Relaxed structures from a DFT study of Si on Ga's site at the P core of the 30° Shockley partial in GaP (F-43m)

They can include metastable forms and reference structures, such as a clean host or a free molecule. Learned potentials proposed many of the starting structures, and made any amorphous part.

The defect in the dipole's cell (Ga287P288Si, net moment 1 μB), relaxed in r2SCAN:
576
Lattice="20.6184 -18.908 0.9328 19.5518 18.908 -0.8187 0 0 15.4207" pbc="T T T"
P 12.017 9.043 -0.346
Ga 27.647 9.829 -0.276
P 16.532 5.892 -0.177
Ga 25.449 6.683 -0.197
P 18.743 9.034 -0.156
P 25.427 9.052 -0.2
Ga 14.261 9.823 -0.225
P 14.288 12.19 -0.198
Ga 16.587 3.532 -0.114
Ga 23.29 3.535 -0.093
P 23.23 5.897 -0.145
Ga 18.763 6.673 -0.145
Ga 20.97 9.819 -0.15
P 20.98 12.179 -0.114
Ga 16.531 12.971 -0.125
Ga 23.199 12.973 -0.14
P 23.228 15.33 -0.066
Ga 14.573 0.375 0.049
Ga 21.181 0.387 0.042
P 16.593 15.332 -0.04
Ga 18.834 16.134 -0.013
P 12.399 -0.436 0.101
Ga 25.828 -2.748 0.228
Ga 12.477 -2.792 0.263
P 30.426 -3.45 0.388
Si 10.307 -5.987 0.462
Ga 30.409 -5.838 0.479
P 10.298 -3.75 0.461
P 8.143 -6.703 0.57
Ga 5.881 -2.759 0.703
Ga 32.694 -2.703 0.827
P 5.973 -0.397 0.864
Ga 3.807 0.41 0.932
P 39.639 -0.406 1.066
Ga 37.437 0.396 1.122
P 32.868 -0.356 1.23
P 4.066 2.767 1.16
Ga 6.34 3.524 1.228
P 6.389 5.893 1.321
Ga 33.164 3.601 1.443
P 33.201 5.953 1.479
Ga 8.643 6.655 1.495
P 10.975 2.683 1.623
P 30.952 2.886 1.609
Ga 28.758 6.72 1.611
P 28.74 9.072 1.637
Ga 10.895 9.857 1.556
Ga 13.2 3.519 1.727
P 13.16 5.885 1.655
P 26.558 5.902 1.723
Ga 15.397 6.673 1.735
P 15.387 9.037 1.716
Ga 24.303 9.813 1.739
P 17.722 2.747 1.836
P 24.405 2.747 1.837
Ga 19.946 3.53 1.846
Ga 26.614 3.537 1.775
P 19.886 5.889 1.79
Ga 22.109 6.672 1.782
P 22.084 9.031 1.773
Ga 17.622 9.82 1.768
P 17.641 12.183 1.804
P 24.313 12.169 1.761
Ga 19.872 12.972 1.823
P 9.157 -0.614 1.856
P 28.887 -0.393 1.881
Ga 24.535 0.387 1.934
P 19.921 15.333 1.906
Ga 22.148 16.138 1.888
P 15.642 -0.397 2.021
P 22.323 -0.404 1.969
Ga 11.243 0.348 1.999
Ga 17.854 0.392 1.981
P 18.011 -16.142 2.123
Ga 20.235 -15.346 2.092
P 20.233 -3.543 2.103
Ga 22.458 -2.761 2.106
Ga 15.773 -2.75 2.125
P 20.297 -12.983 2.166
Ga 15.865 -12.184 2.222
Ga 22.53 -12.199 2.177
P 15.869 -9.826 2.245
P 22.55 -9.836 2.203
Ga 24.788 -9.056 2.246
Ga 18.092 -9.044 2.202
P 18.065 -6.685 2.184
P 24.778 -6.692 2.218
Ga 13.616 -5.894 2.236
Ga 20.291 -5.901 2.17
P 13.56 -3.545 2.21
P 26.973 -3.538 2.197
Ga 29.205 -2.712 2.238
Ga 30.939 0.626 2.241
Ga 11.406 -9.081 2.347
P 11.368 -6.696 2.333
Ga 27.015 -5.9 2.287
P 29.281 -9.869 2.389
P 31.534 -6.669 2.442
Ga 9.161 -2.859 2.389
Ga 6.968 -5.937 2.54
P 6.959 -3.605 2.589
Ga 33.787 -5.912 2.652
P 33.839 -3.549 2.736
Ga 36.104 -2.777 2.828
Ga 7.242 0.365 2.769
P 2.739 -0.403 2.861
Ga 0.54 0.403 2.918
P 36.336 -0.418 3.031
Ga 34.144 0.361 3.128
P 7.488 2.71 3.16
P 34.248 2.754 3.328
Ga 32.091 6.732 3.417
Ga 9.767 3.439 3.472
Ga 29.885 3.694 3.547
P 9.774 5.833 3.457
P 29.857 6.02 3.54
P 12.016 9.041 3.51
Ga 12.011 6.66 3.557
Ga 14.258 9.826 3.631
Ga 27.627 9.827 3.587
P 14.35 2.738 3.697
P 27.727 2.757 3.695
Ga 16.585 3.528 3.744
P 16.528 5.889 3.678
P 23.228 5.889 3.708
Ga 18.761 6.672 3.711
Ga 25.444 6.677 3.658
P 18.743 9.033 3.697
P 25.415 9.036 3.656
Ga 20.971 9.819 3.705
P 14.28 12.195 3.66
P 20.987 12.181 3.736
Ga 16.523 12.972 3.734
Ga 23.212 12.973 3.712
Ga 27.802 0.372 3.824
P 21.074 2.743 3.782
Ga 23.288 3.529 3.759
P 16.576 15.333 3.825
P 23.245 15.334 3.791
Ga 18.814 16.133 3.846
P 19.001 -0.401 3.901
P 25.606 -0.406 3.9
Ga 14.483 0.388 3.931
Ga 21.208 0.386 3.886
P 21.333 -16.138 4.014
Ga 23.574 -15.343 4.024
P 16.896 -3.546 4.047
Ga 19.112 -2.758 4.019
P 12.253 -0.414 4.026
Ga 16.903 -15.349 4.067
P 16.962 -12.983 4.134
P 23.642 -12.981 4.107
Ga 19.185 -12.196 4.101
P 19.199 -9.833 4.127
Ga 21.428 -9.05 4.126
P 21.409 -6.689 4.106
Ga 16.941 -5.902 4.105
Ga 23.643 -5.91 4.131
P 23.588 -3.551 4.056
Ga 12.44 -2.761 4.14
Ga 25.818 -2.757 4.09
Ga 25.888 -12.205 4.169
P 25.917 -9.836 4.187
Ga 14.757 -9.047 4.178
P 14.715 -6.693 4.158
P 28.172 -6.669 4.241
P 30.441 -3.446 4.238
P 12.537 -9.823 4.255
Ga 28.161 -9.049 4.29
Ga 10.248 -5.898 4.332
Ga 30.414 -5.835 4.332
P 8.062 -6.729 4.439
P 10.235 -3.538 4.353
Ga 5.915 -2.782 4.564
Ga 32.73 -2.734 4.669
P 6.117 -0.419 4.701
Ga 31.007 0.624 4.722
Ga 3.9 0.402 4.78
P 39.58 -0.406 4.935
Ga 37.379 0.399 5.004
P 4.08 2.764 5.011
P 33.057 -0.412 5.075
Ga 6.342 3.535 5.072
P 6.391 5.901 5.17
Ga 33.182 3.613 5.274
P 33.203 5.965 5.327
Ga 8.643 6.66 5.345
P 30.987 2.871 5.425
Ga 10.895 9.86 5.411
P 10.939 2.671 5.497
P 13.15 5.873 5.514
Ga 28.752 6.731 5.492
P 28.741 9.075 5.499
Ga 13.19 3.503 5.59
Ga 26.605 3.54 5.611
P 19.886 5.888 5.644
P 26.554 5.902 5.579
Ga 15.392 6.666 5.59
Ga 22.109 6.668 5.635
P 15.384 9.032 5.569
P 22.078 9.027 5.628
Ga 17.621 9.815 5.622
Ga 24.297 9.807 5.595
P 24.29 12.162 5.631
P 29.063 -0.342 5.726
P 17.73 2.747 5.687
P 24.398 2.745 5.693
Ga 19.952 3.53 5.7
P 17.642 12.177 5.655
Ga 19.873 12.969 5.673
Ga 22.142 16.138 5.735
P 15.685 -0.405 5.826
P 22.302 -0.408 5.837
Ga 17.884 0.392 5.808
Ga 24.504 0.385 5.813
P 19.918 15.33 5.753
P 17.995 -16.139 5.983
Ga 20.223 -15.342 5.951
P 20.291 -12.98 6.023
Ga 22.524 -12.191 6.033
P 18.055 -6.684 6.038
Ga 20.283 -5.904 6.024
P 13.582 -3.567 6.038
P 20.229 -3.546 5.961
P 26.995 -3.52 6.049
Ga 15.785 -2.76 5.968
Ga 22.453 -2.764 5.964
Ga 11.172 0.359 6.016
Ga 15.867 -12.178 6.074
P 15.865 -9.821 6.1
P 22.549 -9.829 6.058
Ga 18.087 -9.042 6.058
Ga 24.788 -9.049 6.103
P 24.783 -6.683 6.074
Ga 13.617 -5.921 6.101
Ga 27.024 -5.887 6.141
Ga 29.234 -2.679 6.086
P 29.281 -9.866 6.243
Ga 11.418 -9.086 6.199
P 11.414 -6.743 6.187
P 31.532 -6.667 6.299
Ga 6.947 -5.967 6.391
Ga 9.156 -2.886 6.382
Ga 33.783 -5.909 6.517
P 6.948 -3.624 6.468
P 33.826 -3.545 6.614
Ga 36.086 -2.764 6.695
P 2.738 -0.4 6.675
Ga 0.542 0.405 6.74
Ga 7.069 0.406 6.714
P 36.263 -0.399 6.927
Ga 34.054 0.425 7.049
P 7.458 2.736 7.022
P 9.152 -0.595 7.058
P 34.231 2.794 7.193
Ga 9.756 3.461 7.343
P 9.766 5.845 7.314
Ga 32.088 6.722 7.279
Ga 29.891 3.588 7.383
P 29.872 5.948 7.386
Ga 12.009 6.665 7.413
P 12.016 9.044 7.364
Ga 27.618 9.827 7.437
P 14.375 2.742 7.548
P 27.708 2.771 7.541
P 16.535 5.896 7.533
Ga 25.439 6.669 7.514
P 25.41 9.027 7.511
Ga 14.261 9.823 7.486
P 14.289 12.189 7.512
Ga 27.878 0.417 7.619
P 21.072 2.742 7.64
Ga 16.599 3.539 7.595
Ga 23.287 3.528 7.617
P 23.223 5.887 7.565
Ga 18.765 6.674 7.565
P 18.741 9.034 7.554
Ga 20.967 9.816 7.561
P 20.971 12.175 7.596
Ga 16.531 12.97 7.586
Ga 23.188 12.963 7.571
P 23.21 15.321 7.646
P 25.664 -0.395 7.728
P 16.588 15.331 7.671
Ga 18.827 16.133 7.699
P 12.473 -0.442 7.822
P 18.978 -0.4 7.766
Ga 14.63 0.397 7.751
Ga 21.188 0.384 7.751
P 21.334 -16.137 7.863
Ga 16.9 -15.342 7.93
Ga 23.575 -15.341 7.874
P 16.891 -3.545 7.907
P 23.595 -3.544 7.91
Ga 19.107 -2.757 7.877
Ga 25.827 -2.749 7.938
P 16.957 -12.977 7.992
P 23.641 -12.98 7.957
Ga 19.182 -12.192 7.959
Ga 25.888 -12.208 8.024
P 19.197 -9.83 7.983
P 25.916 -9.838 8.042
Ga 14.749 -9.05 8.039
Ga 21.427 -9.047 7.983
P 14.724 -6.694 8.028
P 21.408 -6.686 7.961
Ga 16.943 -5.903 7.969
Ga 23.643 -5.905 7.985
Ga 12.496 -2.804 7.978
P 12.529 -9.831 8.124
Ga 28.16 -9.05 8.145
P 28.168 -6.671 8.097
P 30.426 -3.449 8.098
Ga 10.315 -6.056 8.164
Ga 30.409 -5.836 8.189
P 10.35 -3.745 8.166
P 8.072 -6.741 8.285
Ga 5.862 -2.785 8.411
Ga 32.694 -2.702 8.537
P 5.904 -0.412 8.564
Ga 3.753 0.425 8.652
P 39.625 -0.406 8.78
Ga 37.427 0.398 8.834
P 32.868 -0.354 8.94
P 4.057 2.774 8.872
Ga 6.331 3.539 8.942
P 6.385 5.903 9.034
Ga 33.162 3.608 9.157
P 33.195 5.961 9.196
Ga 8.64 6.662 9.208
P 9.217 -0.602 9.331
P 10.988 2.698 9.328
P 30.952 2.886 9.32
Ga 28.756 6.724 9.32
P 28.743 9.071 9.341
Ga 10.895 9.859 9.267
Ga 13.216 3.53 9.438
P 13.164 5.892 9.365
P 26.558 5.899 9.433
Ga 15.402 6.678 9.446
P 15.388 9.04 9.427
Ga 24.3 9.813 9.446
P 17.728 2.748 9.545
P 24.405 2.745 9.548
Ga 26.614 3.535 9.486
P 19.886 5.89 9.501
Ga 22.109 6.671 9.492
P 22.081 9.03 9.484
Ga 17.624 9.822 9.48
P 17.642 12.183 9.517
P 24.298 12.17 9.479
Ga 19.873 12.971 9.538
P 28.887 -0.392 9.592
Ga 24.535 0.386 9.646
Ga 19.95 3.531 9.556
P 19.916 15.331 9.617
Ga 22.14 16.133 9.601
P 15.672 -0.4 9.722
P 22.323 -0.405 9.682
Ga 11.315 0.373 9.675
Ga 17.875 0.393 9.689
P 18.006 -16.14 9.834
Ga 20.229 -15.342 9.804
P 20.233 -3.544 9.815
Ga 15.786 -2.756 9.833
Ga 22.458 -2.762 9.818
P 20.293 -12.981 9.877
Ga 15.861 -12.18 9.935
Ga 22.526 -12.196 9.889
P 22.548 -9.833 9.913
Ga 18.086 -9.043 9.915
P 18.057 -6.684 9.9
P 24.776 -6.69 9.929
Ga 20.285 -5.902 9.883
P 13.583 -3.566 9.915
P 26.972 -3.537 9.907
Ga 29.205 -2.711 9.949
P 15.863 -9.823 9.959
Ga 24.786 -9.054 9.958
Ga 13.615 -5.92 9.967
Ga 27.014 -5.899 9.998
Ga 9.192 -2.888 10.012
Ga 30.94 0.627 9.952
P 29.28 -9.864 10.1
Ga 11.418 -9.083 10.079
P 11.412 -6.739 10.115
P 31.534 -6.667 10.152
Ga 6.956 -5.952 10.22
P 6.977 -3.605 10.282
Ga 33.787 -5.912 10.362
P 33.838 -3.548 10.447
Ga 7.214 0.385 10.371
Ga 36.103 -2.777 10.541
P 2.715 -0.406 10.578
Ga 0.522 0.405 10.632
P 36.334 -0.418 10.746
Ga 34.142 0.362 10.84
P 7.505 2.707 10.854
P 34.247 2.754 11.038
Ga 32.091 6.733 11.146
Ga 9.787 3.448 11.187
P 9.776 5.838 11.163
P 29.857 6.019 11.25
P 12.017 9.044 11.221
Ga 29.885 3.694 11.259
Ga 12.015 6.664 11.269
Ga 14.259 9.828 11.342
Ga 27.627 9.83 11.281
P 14.359 2.745 11.406
P 27.726 2.757 11.407
P 16.533 5.893 11.389
P 23.229 5.89 11.418
Ga 18.764 6.674 11.422
Ga 25.445 6.679 11.365
P 18.746 9.035 11.409
P 25.416 9.038 11.363
Ga 20.973 9.821 11.417
P 14.281 12.196 11.371
Ga 16.524 12.972 11.446
Ga 23.219 12.975 11.429
Ga 27.801 0.372 11.536
P 21.074 2.744 11.494
Ga 16.592 3.533 11.453
Ga 23.288 3.529 11.47
P 20.993 12.183 11.454
P 16.576 15.333 11.537
P 23.256 15.336 11.495
P 19.001 -0.4 11.619
P 25.605 -0.406 11.613
Ga 14.507 0.393 11.615
Ga 21.208 0.387 11.6
Ga 18.815 16.133 11.559
P 21.329 -16.136 11.725
Ga 23.571 -15.341 11.74
Ga 19.114 -2.757 11.733
P 12.289 -0.417 11.683
Ga 16.902 -15.349 11.779
P 16.961 -12.983 11.845
P 23.64 -12.979 11.819
Ga 19.184 -12.195 11.813
P 19.198 -9.832 11.838
Ga 21.428 -9.049 11.838
P 21.409 -6.688 11.817
Ga 16.943 -5.901 11.831
Ga 23.643 -5.909 11.842
P 16.899 -3.546 11.763
P 23.587 -3.55 11.769
Ga 12.45 -2.767 11.821
Ga 25.818 -2.757 11.802
Ga 25.886 -12.205 11.886
P 25.916 -9.836 11.899
Ga 14.757 -9.047 11.899
P 14.717 -6.693 11.895
P 30.44 -3.446 11.948
P 12.536 -9.822 11.994
Ga 28.161 -9.048 12.002
P 28.171 -6.669 11.951
Ga 10.253 -5.901 12.015
Ga 30.414 -5.835 12.043
P 10.244 -3.541 12.007
P 8.063 -6.725 12.132
Ga 5.928 -2.774 12.252
Ga 32.73 -2.734 12.38
P 6.152 -0.414 12.356
Ga 31.007 0.623 12.433
Ga 3.922 0.398 12.464
P 39.579 -0.407 12.653
Ga 37.379 0.398 12.718
P 4.089 2.76 12.716
P 33.057 -0.413 12.787
Ga 6.355 3.518 12.786
P 6.397 5.89 12.878
Ga 33.185 3.606 12.988
P 33.209 5.957 13.044
P 30.988 2.87 13.136
Ga 8.647 6.656 13.058
Ga 10.895 9.859 13.122
P 10.958 2.683 13.194
P 13.156 5.879 13.224
Ga 28.753 6.727 13.2
P 28.737 9.076 13.2
Ga 13.196 3.51 13.3
Ga 26.605 3.541 13.323
P 26.554 5.905 13.288
Ga 15.395 6.671 13.301
Ga 22.112 6.672 13.346
P 15.387 9.036 13.279
P 22.085 9.032 13.34
Ga 17.623 9.818 13.334
Ga 24.304 9.813 13.302
P 24.316 12.168 13.35
P 29.063 -0.343 13.437
P 17.728 2.748 13.4
P 24.398 2.747 13.404
Ga 19.951 3.531 13.411
P 19.889 5.89 13.355
P 17.645 12.18 13.367
Ga 19.876 12.972 13.386
Ga 22.156 16.141 13.442
P 15.664 -0.4 13.541
Ga 17.87 0.393 13.522
Ga 24.503 0.387 13.526
P 19.929 15.333 13.463
P 22.301 -0.406 13.552
Ga 11.151 0.351 13.613
P 17.996 -16.141 13.693
Ga 20.224 -15.343 13.663
P 20.292 -12.981 13.734
Ga 22.525 -12.192 13.746
Ga 20.29 -5.902 13.738
P 13.57 -3.553 13.746
P 20.229 -3.544 13.675
Ga 15.781 -2.753 13.677
Ga 22.453 -2.762 13.677
Ga 15.871 -12.181 13.788
P 15.871 -9.824 13.814
P 22.551 -9.83 13.769
Ga 18.092 -9.043 13.772
Ga 24.79 -9.049 13.815
P 18.065 -6.684 13.755
P 24.785 -6.684 13.784
Ga 13.619 -5.898 13.832
P 26.995 -3.52 13.76
Ga 29.234 -2.68 13.797
Ga 11.405 -9.08 13.933
Ga 27.025 -5.887 13.852
P 29.282 -9.869 13.953
P 11.364 -6.697 13.978
P 31.531 -6.667 14.009
Ga 9.156 -2.861 14.006
Ga 6.971 -5.939 14.074
Ga 33.782 -5.909 14.228
P 6.955 -3.607 14.168
P 33.826 -3.545 14.325
Ga 36.087 -2.766 14.407
P 2.77 -0.399 14.375
Ga 0.566 0.403 14.446
Ga 7.143 0.375 14.388
P 9.226 -0.605 14.506
P 36.266 -0.402 14.64
P 7.474 2.717 14.73
Ga 34.056 0.42 14.761
P 34.235 2.787 14.904
Ga 9.764 3.446 15.049
P 9.77 5.837 15.022
Ga 32.09 6.714 14.989
Ga 29.892 3.587 15.093
P 29.873 5.948 15.096
Ga 12.01 6.663 15.123
Ga 27.878 0.417 15.329
P 14.362 2.73 15.261
P 27.708 2.772 15.252
P 25.665 -0.394 15.438
P 21.073 2.746 15.352
P 18.967 -0.397 15.479
P 21.342 -16.138 15.572
Ga 16.903 -15.346 15.641
Ga 23.584 -15.347 15.584
P 16.883 -3.539 15.619
P 23.597 -3.544 15.621
Ga 19.102 -2.753 15.589
P 16.962 -12.981 15.703
P 23.646 -12.985 15.666
Ga 19.186 -12.195 15.67
Ga 25.894 -12.216 15.733
P 19.203 -9.832 15.694
Ga 14.757 -9.05 15.75
Ga 21.432 -9.048 15.693
P 14.73 -6.691 15.739
P 21.415 -6.687 15.672
Ga 16.952 -5.896 15.679
Ga 23.648 -5.905 15.696
P 12.535 -9.832 15.834
P 25.918 -9.844 15.751
P 28.169 -6.673 15.807
Ga 28.161 -9.053 15.856
